DFT results

cubic KTO
functional: evGW0
calculated energy gap: 4.12 eV
expt.: band gap 3.5 eV (perovskite)

PtGeS (P213)
functional: HSE
calculated energy gap: 1.55 eV

CoGaO<sub>3</sub> (C2/m)
functional: HSE
calculated energy gap: 3.51 eV

PbHg<sub>10</sub>Ge<sub>4</sub>Te<sub>20</sub> (I-4)
functional: HSE
calculated energy gap: 0.60 eV